C9H10N4O (P-1) | r2SCAN+rVV10 | effective mass of holes at an angle of 14° to [10−1] 3.3 m0 | effective mass of holes at an angle of 17° to [1−11] 6.8 m0
monoclinic MgRh3Sb3V2 (Cc, no. 9) | r2SCAN | hole effective mass at 6° from the c axis 1.3 m0 | valence-band hole effective mass at an angle of 6° to the reciprocal axis a* 6.5 m0 | hole eff. mass (b direction) 10 m0
SrBi2SnS6 (R3) | r2SCAN+rVV10 | m* of holes parallel to the (001) plane 0.80 m0 | m*_h,∥c 0.64 m0
monoclinic C10H4O9Sr2 (C2/c, no. 15) | r2SCAN+rVV10 | hole eff. mass (b direction) 5.7 m0 | effective mass of holes at an angle of 5° to [10−1] 13 m0 | effective mass of holes at an angle of 2° to [101] 18 m0
monoclinic C12H8CdCl2N2 (C2/c, no. 15) | r2SCAN+rVV10 | hole effective mass at 10° from the c axis 5.3 m0 | valence-band hole effective mass at an angle of 10° to the reciprocal axis a* 12 m0 | hole eff. mass (b direction) 28 m0
monoclinic FKO2Se (P21/m, no. 11) | r2SCAN | valence-band hole effective mass at an angle of 7° to the reciprocal axis a* 2.0 m0 | hole effective mass at 7° from the c axis 4.6 m0 | hole eff. mass (b direction) 8.1 m0
trigonal Cl6NiRhTl (P312, no. 149) | r2SCAN+U+rVV10 | m* of holes parallel to the (001) plane 4.8 m0 | m*_h,∥c 3.2 m0
Bi2CuTiO6 (P21/c) | r2SCAN | valence-band hole effective mass at an angle of 27° to the reciprocal axis a* 0.80 m0 | hole eff. mass (b direction) 1.8 m0 | effective mass of holes at an angle of 7° to [10−1] 2.6 m0
monoclinic Cl8Li2Pu (C2/m, no. 12) | r2SCAN+rVV10 | hole effective mass at 11° from the c axis 1.8 m0 | valence-band hole effective mass at an angle of 11° to the reciprocal axis a* 15 m0
C12H11N3O4 (P21) | r2SCAN+rVV10 | hole eff. mass (b direction) 8.7 m0
C11H12N4O (C2/c) | r2SCAN+rVV10 | hole effective mass m_h* normal to the (001) plane 7.1 m0 | hole eff. mass (b direction) 9.2 m0 | hole mass along the a-axis 20 m0
trigonal HgSb4Se7 (P-3m1, no. 164) | r2SCAN+rVV10 | m* of holes parallel to the (001) plane 0.59 m0 | m*_h,∥c 0.23 m0
rhombohedral GaNaO6Pb2 (R3, no. 146) | r2SCAN | m* of holes parallel to the (001) plane 5.6 m0 | m*_h,∥c 5.7 m0
DyErY2N4 (P2/m) | r2SCAN | hole eff. mass (b direction) 0.50 m0 | effective hole mass at right angles to that direction 0.52 m0
monoclinic Cs2KO7RbV2 (C2/m, no. 12) | r2SCAN | hole eff. mass (18° from a) 6.9 m0 | hole eff. mass (b direction) 21 m0 | effective mass of holes at 18° to the ab-plane normal 39 m0
orthorhombic LaN3W (Ama2, no. 40) | r2SCAN | hole mass along the a-axis 0.53 m0 | m*_h,∥c 2.2 m0 | hole eff. mass (b direction) 4.4 m0